## MoSSe/WSe2 van der Waals bilayer (AbA CbC, upper layer ordered S-Mo-Se from the interface), sites labeled bottom to top, uppercase for anions and lowercase for cations, strained to the same lattice parameter
RPA@PBEsol on r2SCAN+rVV10 geometries results
remark: not checked against measurements; sensitive to the layer spacing, which this method didn't relax
energy relative to AbA BaB stacking: 16.92 meV per unit cell

## bilayer of H-WSTe (Te-W-S from the bottom) on MoSe2 with its upper layer shifted 7/12 of the cell's long diagonal from AbA AcA stacking, sites lettered from the bottom, anions in capitals, strained to a common lattice, AbA BaB is at 1/3
r2SCAN+rVV10 results
remark: not checked against measurements
energy relative to AbA BaB stacking: 34.72 meV per unit cell
interlayer spacing between the facing atomic planes: 3.625 Å
electrostatic potential step (vacuum above minus below): -1314.9 mV